First-principles data

compound  symmetry  functional  remark  result
MgZn2-type Ag2K  -  HSE12  -  density of states within about 0.4 eV of the Fermi level 0.263 states/eV per atom
Ca3MgIn  Cmcm  PET-OMAD-S (machine-learned potential)  -  volume 30.7 Å³ per atom
BaGa2GeIn  C2  DFT (PBEsol)  -  lattice constant a 6.762 Å; lattice constant b 10.46 Å; lattice constant c 4.694 Å; density 6.437 g/cm³; mean distance to the nearest neighbour 2.791 Å; β of the conventional cell 133.8 °
Ti4Fe  I4/m  vdW-DF-cx  doubtful: it includes the strain energy of another functional's geometry  formation energy -0.17 eV per atom